* Ta3MoN4 (space group P2/m), (110) surface, 5.0 Å film: PBEsol N(E) within ~0.2 eV of EF 0.486 states/eV per atom
* GaO, (110)-oriented film, around 9 angstroms thick, outermost gallium swapped out for aluminum: LDA (remark: doubtful: a missing or small moment may come from starting with too little spin, or none) N(E) within ~0.2 eV of EF 0.482 states/eV per atom
* orthorhombic RhLaSi2 (space group Cmcm, no. 63): PBEsol N(E) within ~0.2 eV of EF 0.524 states/eV per atom, arithmetic mean of the Voigt and Reuss shear moduli 53.42 GPa, VRH Young's modulus 140.4 GPa, Poisson's ratio (Hill) 0.314, longitudinal sound velocity vl (polycrystalline) 5.472 km s⁻¹, polycrystalline shear wave velocity 2.851 km s⁻¹
* tetragonal AlHf8 (space group I4/mmm, no. 139), (001) surface plane, 8.5 Å slab: optB88-vdW N(E) within ~0.2 eV of EF 1.261 states/eV per atom
* trigonal Al2ScSi2 (space group P-3m1, no. 164), (0001) surface plane, 12.3 Å slab: HSE12 (remark: doubtful) N(E) within ~0.2 eV of EF 0.330 states/eV per atom
* B20 AlPt: vdW-DF2 N(E) within ~0.2 eV of EF 0.230 states/eV per atom
* orthorhombic CuCa2O3 (space group Immm, no. 71), (100) surface plane, 9.7 Å slab: HSEsol N(E) within ~0.2 eV of EF 0.177 states/eV per atom
* Ir2Ni (space group Immm), (100) surface, 12.1 Å film: r2SCAN N(E) within ~0.2 eV of EF 1.279 states/eV per atom
* rhombohedral Cr6Ti7 (space group R-3m, no. 166), (10-11) surface plane, 8.2 Å slab: PBEsol N(E) within ~0.2 eV of EF 1.276 states/eV per atom
* tetragonal CrTa4 (space group I4/m, no. 87), (100) surface plane, 7.2 Å slab: SCAN+rVV10 N(E) within ~0.2 eV of EF 1.098 states/eV per atom
* cubic ordered NbW0.5Mo0.5 (space group Fm-3m, no. 225), (110) surface plane, 9.0 Å slab: r2SCAN N(E) within ~0.2 eV of EF 0.854 states/eV per atom
* AlLa6Sb2, (10-10)-oriented film, slab thickness of about 7 Å, indexed in the ordered cell, La atoms nearest the surface replaced with Y: r2SCAN N(E) within ~0.2 eV of EF 1.595 states/eV per atom